Simulation summary

Task: estimate the r2SCAN, from the optical spectrum result for trigonal Ca6Ti3Ta5N14 (space group No. 164).
Answer: plasma frequency of the conduction electrons 3.53 eV

Task: estimate the r2SCAN, from the optical spectrum result for CdSc8Hf3Zr4N16 (space group R3m).
Answer: plasma frequency of the conduction electrons 4.54 eV

Q: What does r2SCAN, from the optical spectrum give for hexagonal Ho3Sc2Al4 (space group No. 193)?
A: The plasma frequency of the conduction electrons is 2.18 eV.

Q: What does r2SCAN+rVV10, from the optical spectrum give for PrNdTe2 (space group R-3m)?
A: The plasma frequency of the conduction electrons is 5.70 eV.

Q: What does r2SCAN, from the optical spectrum give for cubic LuY6SbSe7 (space group No. 216)?
A: The plasma frequency of the conduction electrons is 3.68 eV.

Task: estimate the r2SCAN+rVV10, from the optical spectrum result for In2SnTa2O6 (space group C2/m).
Answer: plasma frequency of the conduction electrons 5.02 eV

Task: estimate the r2SCAN, from the optical spectrum result for cubic Ca2Te2O7 (space group No. 227).
Answer: plasma frequency of the conduction electrons 2.82 eV

Q: What does r2SCAN, from the optical spectrum give for Ti2Nb3W5Si8N22 (space group P3m1)?
A: The plasma frequency of the conduction electrons is 3.22 eV.

Q: What does r2SCAN, from the optical spectrum give for CrB-type ScSi?
A: The plasma frequency of the conduction electrons is 4.01 eV.

Task: estimate the r2SCAN, from the optical spectrum result for tetragonal MgIn (space group No. 88).
Answer: plasma frequency of the conduction electrons 4.94 eV

Q: What does r2SCAN, from the optical spectrum give for rhombohedral Ca4DyO5 (space group No. 166)?
A: The plasma frequency of the conduction electrons is 3.04 eV.

Task: estimate the r2SCAN+rVV10, from the optical spectrum result for Hf3Se4 (space group P63/mmc).
Answer: plasma frequency of the conduction electrons 3.00 eV

Q: What does r2SCAN, from the optical spectrum give for cubic Ti7N8 (space group No. 225)?
A: The plasma frequency of the conduction electrons is 5.36 eV.

Task: estimate the PBEsol, from the optical spectrum result for rhombohedral La4In3 (space group No. 148) (wavelength: 350, thickness: 10).
Answer: plasma frequency of the conduction electrons 1.67 eV

Task: estimate the r2SCAN, from the optical spectrum result for monoclinic Sc17CO6N10 (space group No. 12).
Answer: plasma frequency of the conduction electrons 4.28 eV

Q: What does r2SCAN, from the optical spectrum give for tetragonal Cu12ZnAl2GeS16 (space group No. 121)?
A: The plasma frequency of the conduction electrons is 2.92 eV.

Q: What does r2SCAN, from the optical spectrum give for tetragonal Sr21La6O26 (space group No. 139)?
A: The plasma frequency of the conduction electrons is 2.37 eV.

Q: What does r2SCAN, from the optical spectrum give for hexagonal Cu2Ge (space group No. 189)?
A: The plasma frequency of the conduction electrons is 6.30 eV.

Task: estimate the r2SCAN, from the optical spectrum result for BaY3Te4 (space group R-3m).
Answer: plasma frequency of the conduction electrons 3.43 eV

Q: What does r2SCAN+rVV10, from the optical spectrum give for monoclinic La8Mg2P3S6 (space group No. 10)?
A: The plasma frequency of the conduction electrons is 3.08 eV.

Q: What does r2SCAN+rVV10, from the optical spectrum give for hexagonal Tl3Ta2O6 (space group No. 193)?
A: The plasma frequency of the conduction electrons is 5.01 eV.

Task: estimate the r2SCAN, from the optical spectrum result for Li2B (space group Cmcm).
Answer: plasma frequency of the conduction electrons 4.34 eV

Q: What does r2SCAN, from the optical spectrum give for tetragonal Ca4AcIr (space group No. 87)?
A: The plasma frequency of the conduction electrons is 2.93 eV.

Q: What does r2SCAN+rVV10, from the optical spectrum give for trigonal In2SnSe3 (space group No. 164)?
A: The plasma frequency of the conduction electrons is 3.80 eV.

Task: estimate the r2SCAN, from the optical spectrum result for orthorhombic PtGe4 (space group No. 68).
Answer: plasma frequency of the conduction electrons 2.84 eV

Task: estimate the r2SCAN, from the optical spectrum result for tetragonal Hf3N4H (space group No. 99).
Answer: plasma frequency of the conduction electrons 5.10 eV

Q: What does r2SCAN, from the optical spectrum give for cubic Sc4CN3 (space group No. 221)?
A: The plasma frequency of the conduction electrons is 4.04 eV.

Q: What does r2SCAN, from the optical spectrum give for monoclinic Cu22OTe16 (space group No. 8) (wavelength: 633, thickness: 10)?
A: The plasma frequency of the conduction electrons is 2.00 eV.

Q: What does r2SCAN, from the optical spectrum give for In2AlO2 (space group P-3m1)?
A: The plasma frequency of the conduction electrons is 7.50 eV.

Task: estimate the r2SCAN, from the optical spectrum result for Pt3Ga2Al4 (space group P-3m1).
Answer: plasma frequency of the conduction electrons 7.77 eV

Task: estimate the r2SCAN, from the optical spectrum result for CaLuHf2N4 (space group Imma).
Answer: plasma frequency of the conduction electrons 4.97 eV

Task: estimate the r2SCAN, from the optical spectrum result for cubic Sr3Ca2Ge (space group No. 213) (wavelength: 633, thickness: 10).
Answer: plasma frequency of the conduction electrons 1.04 eV